Computed values

| compound | space group | case | theory | result |
|---|---|---|---|---|
| Sc2Rh4Cu2B | I4/mmm | Ga substituting for B, 1 in 4 | HISS | density of states within about 0.4 eV of the Fermi level 0.181 states/eV per atom |
| ordered FeGa0.2Al0.8 | P4/mmm | (110) slab, 4.0 Å thick | r²SCAN | density of states within about 0.2 eV of the Fermi level 0.469 states/eV per atom; spin polarisation near the Fermi level 9.36 %; largest spin moment on one atom 2.817 μB |
| LaRuSi2 | P21/m | - | vdW-DF2 | density of states within about 0.2 eV of the Fermi level 0.430 states/eV per atom |
| Mg2ZrO4 | C2/m | (010) surface, 6.6 Å film | MVS | ionization potential 5.58 eV |
| NaLiMnS2 | P1 | - | evGW0@r²SCAN | computed widest gap near the Fermi level 4.410 eV; computed gap between filled and empty levels 4.410 eV |
| LaTiAlGe2 | I-4m2 | - | r²SCAN | density of states within about 0.4 eV of the Fermi level 0.717 states/eV per atom |
| Mo2GaC | - | (10-10) film, about 8 Å thick | WC | computed band gap 0.00 eV |
| Ta5Nb6Pd | Immm | (001) slab, 13.7 Å thick | HSE06 | density of states within about 0.2 eV of the Fermi level 0.816 states/eV per atom |